Computed values

At the PBE level, NaLiAl2Si4O12 in C2 (remark: doubtful: it includes the strain energy of another functional's geometry) shows an energy of mixing from NaAlSi2O6 and LiAlSi2O6 in the C2/c structure of 5.565 meV/atom.